Calculated properties

* orthorhombic NbCoMo₄ (space group Cmm2), +1.6% biaxial strain in the (001) plane: MS0 DOS within ~0.2 eV of EF 0.704 states/eV per atom
* hexagonal BaRh₃Ga₂ (space group P6/mmm): DFT-LDA DOS within ~0.2 eV of EF 0.430 states/eV per atom
* tetragonal V₂Se (space group P4/nmm): HSE12+SOC DOS within ~0.2 eV of EF 0.504 states/eV per atom
* CrB-type yttrium monosilicide (space group Cmcm): optPBE-vdW DOS within ~0.2 eV of EF 0.529 states/eV per atom, Fermi-surface average of vF 4.340 10⁵ m/s
* rhombohedral PbGe₂Si₇ (space group R3m): r²SCAN+rVV10 DOS within ~0.2 eV of EF 0.097 states/eV per atom
* trigonal CdSn₂Se₂Te (space group P3m1), -3% biaxial strain in the (0001) plane: r2SCAN meta-GGA DOS within ~0.2 eV of EF 0.053 states/eV per atom, strain energy 12.16 meV per atom, average in-plane stress (tensile positive) -2.379 GPa
* tetragonal ZrZnAg₂ (space group I4̄m2): r2SCAN meta-GGA DOS within ~0.2 eV of EF 0.384 states/eV per atom, Fermi-surface average of vF 4.937 10⁵ m/s, orientationally averaged unscreened plasma frequency 3.924 eV, intraband plasma energy for polarisation parallel to the basal plane 3.928 eV, intraband plasma frequency ωp (E ∥ c) 3.914 eV, direction-averaged ρλ 17.30 10⁻¹⁶ Ω m²
* orthorhombic stannous telluride (SnTe) (space group Pnma), -3% biaxial strain in the (100) plane: MGGAC DOS within ~0.2 eV of EF 0.044 states/eV per atom
* orthorhombic AlB₃P₂Sb₂ (space group Cmm2): DFT-LDA DOS within ~0.2 eV of EF 0.044 states/eV per atom
* tetragonal SrHg₃Ga (space group I4mm), -0.75% uniaxial strain along [100]: HSE06 hybrid DFT DOS within ~0.2 eV of EF 0.368 states/eV per atom, strain energy 0.268 meV per atom, σ_uniaxial (tensile > 0) -0.462 GPa
* Os3As2 (space group P-3m1), +4.5% shear strain between [0001] and [11-20]: HISS DOS within ~0.2 eV of EF 0.396 states/eV per atom, strain energy 12.29 meV per atom, τ 6.214 GPa
* tetragonal Mg₄PdSn (space group I422): r2SCAN meta-GGA DOS within ~0.2 eV of EF 0.407 states/eV per atom